First-principles data

We ran LAK on CaNi2Ge2 [I4/mmm] (remark: not checked against measurements) and found that its Fermi surface area summed over both spins is 31.3 Å⁻², its mean Fermi velocity is 5.69 ×10⁵ m/s and its density of states at the Fermi level is 0.584 states/(eV atom).